{"compound": "Ga₈TeSe₇", "space_group": "P3m1, No. 156", "system": "-0.75% [112̄0] uniaxial strain", "method": "r²SCAN+D3(BJ)", "remark": "without LO-TO splitting", "highest Γ-point phonon frequency [cm^-1]": 308}
{"compound": "BaSr₂CaPt", "space_group": "P4/mmm, No. 123", "method": "MACE-MPA-0 (machine-learned potential)", "single-crystal elastic constant C44 [GPa]": 10.46, "VRH Poisson's ratio": 0.282, "longitudinal wave velocity of the polycrystalline aggregate [km/s]": 3.073, "polycrystalline shear wave velocity [km/s]": 1.693, "elastic Debye temperature θ_D [K]": 159.7}
{"compound": "Be2Cd3Te5", "space_group": "I-4m2", "method": "HSE06", "calculated E_g (direct) [eV]": 2.188}
{"compound": "InTaO₄ (indium tantalate)", "space_group": "Cmmm, No. 65", "system": "uniaxial strain ∥ [100]: +2%, transverse dimensions constant", "method": "HSE06", "calculated E_gap [eV]": 3.9}
{"compound": "InAl4Sb3As2", "space_group": "I-4m2", "method": "HSE06", "calculated E_g (direct) [eV]": 1.614, "hole effective mass (harmonic mean over directions) [m_e]": 0.200, "VRH shear modulus G [GPa]": 34.04, "Young's modulus (Voigt–Reuss–Hill average) [GPa]": 85.82, "single-crystal elastic constant C11 [GPa]": 111.7, "single-crystal elastic constant C12 [GPa]": 24.07}
{"compound": "SnSi₄C₅", "space_group": "Imm2, No. 44", "method": "PBEsol", "conduction-band effective mass [m_e]": 0.29}
{"compound": "Na₂SnTeO₆", "space_group": "R3, No. 146", "system": "+2% [0001] uniaxial strain", "method": "r²SCAN", "⟨ε_⊥⟩ [%]": -0.165}
{"compound": "Nb₄VCrMn₆", "space_group": "I4/mmm, No. 139", "method": "GAM", "formation enthalpy [eV atom⁻¹]": 0.2}
{"compound": "GaB3As3Sb", "space_group": "P3m1", "method": "r²SCAN", "formation enthalpy [eV atom⁻¹]": 0.1}
{"compound": "Ru₂CO", "space_group": "I4₁/amd, No. 141", "method": "HSE06", "calculated E_gap [eV]": 0.0}
{"compound": "NbTi₃Sb₂P₂", "space_group": "P3m1, No. 156", "method": "r²SCAN", "remark": "without LO-TO splitting", "highest Γ-point phonon frequency [cm^-1]": 413}
{"compound": "Ti₄ZnInP₂", "space_group": "P6̄m2, No. 187", "method": "optB88-vdW", "volume per atom [Å3/atom]": 18}
{"compound": "Hf₄Sb₃AsBi₄", "space_group": "I4mm, No. 107", "method": "PBEsol", "density of states within about 0.4 eV of the Fermi energy [states/eV per atom]": 0.322, "maximum zone-centre phonon frequency ω_max of the modelled cell [cm^-1]": 176.6, "enthalpy of mixing ΔH_mix from the P4/nmm end members HfAsBi and HfSbBi [meV per atom]": 18.93}
{"compound": "RbTlSe", "space_group": "R3m, No. 160", "method": "AM05", "hole effective mass (harmonic mean over directions) [m_e]": 0.910}
{"compound": "NbMnFeSn", "space_group": "F-43m", "method": "LDA", "formation enthalpy [eV atom⁻¹]": -0.2}
{"compound": "SrCuAs", "space_group": "P6₃/mmc, No. 194", "method": "HSE06", "softest optical mode frequency at q = 0 (negative if unstable) [cm^-1]": 80.05}
{"compound": "HgPb₃Sn₂Te₆", "space_group": "C2/m, No. 12", "method": "PET-OMAD-S (machine-learned potential)", "softest optical mode frequency at q = 0 (negative if unstable) [cm^-1]": 19.85}
{"compound": "Hf₂Pb", "space_group": "Cmcm, No. 63", "system": "cell parameters taken from Ti₂Pb", "method": "r²SCAN", "density of states within about 0.2 eV of the Fermi energy [states/eV per atom]": 0.642}
{"compound": "NiGaP", "space_group": "F4̄3m, No. 216", "method": "r²SCAN+rVV10", "calculated E_gap [eV]": 0.0}
{"compound": "BaSrCa₂Sn₂", "space_group": "Pmn2₁, No. 31", "method": "TPSS", "remark": "doubtful: it includes the strain energy of another functional's geometry", "formation enthalpy [eV atom⁻¹]": -0.7}
{"compound": "V₄I₅Br₃", "space_group": "Cm, No. 8", "method": "HSE06+D3(BJ)", "remark": "not the ground state", "max. atomic spin moment m_s [μ_B]": 2.697}
{"compound": "NbNi₄Ga", "space_group": "C2/m, No. 12", "system": "(010) in-plane biaxial strain of +2%", "method": "SevenNet-0 (machine-learned potential)", "softest optical mode frequency at q = 0 (negative if unstable) [cm^-1]": 87.90}
{"compound": "InAl₄Sb₅", "space_group": "I4̄m2, No. 119", "system": "(001) in-plane biaxial strain of -1.6%", "method": "PBEsol", "elastic strain energy [meV per atom]": 3.782, "mean in-plane stress σ_∥ (positive = tensile) [GPa]": -1.277}
{"compound": "Cu₂AgAl₃O₆", "space_group": "C2/m, No. 12", "method": "r²SCAN", "D_calc [g/cc]": 5.558, "average distance from each atom to its closest neighbor [Å]": 1.899, "lattice parameter a [Å]": 4.947, "lattice parameter b [Å]": 8.554, "unit-cell parameter c [Å]": 6.039, "β (conventional cell) [°]": 105.6}